First-principles data

When Al3PAsSb [C222] (-1% uniaxial strain along [010]) is calculated with r2SCAN meta-GGA, the largest Sb–ligand distance in the first coordination shell is 2.619 Å and the avg. transverse strain εT is 0.328 %.

We ran HSE06 hybrid DFT on SbNbO4 [Cmc21] (+1.6% (001) biaxial strain) and found that its largest Sb–ligand distance in the first coordination shell is 2.170 Å and its out-of-plane strain normal to (001) is -1.544 %.

We ran r2SCAN meta-GGA on LaY3Sb2Se2 [Pm] (-0.5% biaxial strain in the (100) plane) and found that its largest Sb–ligand distance in the first coordination shell is 3.143 Å and its out-of-plane strain normal to (100) is 0.509 %.

We ran r2SCAN meta-GGA on Ba4Pt2ZnCuSb4 [Imm2] (-2% uniaxial strain along [001]) and found that its largest Sb–ligand distance in the first coordination shell is 2.707 Å and its avg. transverse strain εT is 0.610 %.

When AlGa3P2Sb2 [C2] (-1% (100) biaxial strain) is calculated with r2SCAN meta-GGA, the largest Sb–ligand distance in the first coordination shell is 2.639 Å and the out-of-plane strain normal to (100) is 0.890 %.

When AgSbS [C2/m] (at 3 GPa) is calculated with r2SCAN meta-GGA, the largest Sb–ligand distance in the first coordination shell is 2.495 Å and the volume change is -8.635 %.

We ran r2SCAN meta-GGA on Mo3AlGa2Sb3 [Fmm2] and found that its largest Sb–ligand distance in the first coordination shell is 2.910 Å.

We ran HSE06+D3 on stibnite (Sb2S3) (+1% axial strain in the [001] direction) and found that its largest Sb–ligand distance in the first coordination shell is 2.817 Å and its avg. transverse strain εT is -0.264 %.